1. 4H(a)-TaSe$_{2}$, Se-site Br (site 1 of 4), sublattice concentration 1/24: rVV10 ΔE$_{sub}$ -0.53 eV